{"formula": "amorphous HfO2 surface bearing 6.7 OH groups per nm²", "case": "inhibitor layer of benzenethiol (bound by PhSH + OH* → C6H5S* + H2O), inhibitor coverage 0.8 nm⁻² (molecules), 1.19 nm² cell", "xc": "r2SCAN+rVV10", "remark": "one patch of a glass that a learned potential made", "mean sulfur-hafnium bond length to the surface [angstrom]": 2.61, "mean Bader charge summed over the atoms of a molecule's largest adsorbed fragment [e]": -0.64, "inhibitor-induced change in the dipole moment of the cell, relative to the uninhibited surface, positive if its positive end points away from the surface [e Å]": -0.32}